crystal  space group  case  method  remark  result
C54 Si2Ti  Fddd, orthorhombic  diffusion of the Ni_Ti-Vac_Ti complex, path: the lowest for long-range travel along one line  DFT-PBEsol  a rival form or path lies close; not checked against measurements  migration barrier at a hydrostatic volumetric strain of -1.5% 4.077 eV; migration barrier at a hydrostatic volumetric strain of +1.5% 3.804 eV; migration barrier E_m (ε_biaxial = -2%, (001) plane) 4.191 eV; migration barrier E_m (ε_biaxial = +2%, (001) plane) 3.562 eV; diffusion barrier under uniaxial [100] loading, strain -1% 3.974 eV; diffusion barrier under uniaxial [100] loading, strain +1% 3.900 eV
amorphous gallium zinc oxide with an atomic Ga:Zn ratio of 1:1  -  O atom (bonded to 2 Ga and 1 Zn; to 2 Ga and 2 Zn without the defect; 3.59 Å from the defect) at interstitial H (charge -1; as a hydroxyl; nearest metals Ga at 2.4 Å, Zn at 2.4 Å, Ga at 2.7 Å, Ga at 2.8 Å and Ga at 2.8 Å)  HSE06 on r2SCAN geometries  such values missed their lab check; a learned potential made the glass; metals trap two of the electrons, and in HSE06 such forms are almost never as stable as charge +1; includes a lasting rearrangement of the glass  ¹⁷O C_Q 3.24 MHz
gaseous TaOI  -  name: iodooxotantalum  PBE0-D3(BJ)//ωB97X-D3(BJ)  not checked against measurements; a ground state's spin is unsure  vertical ionization energy 7.88 eV; IP_ad 7.70 eV; adiabatic electron affinity EA_ad 1.78 eV
InGaZnO4 (amorphous, low density, 4.75 g/cm³)  -  O atom (neighbours Ga at 1.84 Å (which has 3 O), In at 2.12 Å (5 O), In at 2.13 Å (6 O); 2.94 Å from the defect) at an O vacancy (charge 0; the missing O was bonded to 2 Ga and 1 Zn; nearest metals Zn at 1.3 Å, Ga at 1.6 Å, Ga at 1.7 Å, Ga at 3.5 Å and In at 3.8 Å), 1 eV broadening, energy scale calibrated to ZnO's measured peak  LAK with a full core hole on r2SCAN geometries  such values missed their lab check; a learned potential made the glass  O K-edge absorption threshold (taken at a cross-section of 0.25 Mb) 531.63 eV; absorption-weighted mean photon energy ⟨E⟩ at the O K edge from 528 to 548 eV 538.36 eV; position of the 1st of 3 absorption peaks at the O K edge 533.9 eV; absorption peak position E_peak at the O K edge (peak 2 of 3) 536.2 eV; E_peak (O K-edge absorption, peak 3 of 3) 538.3 eV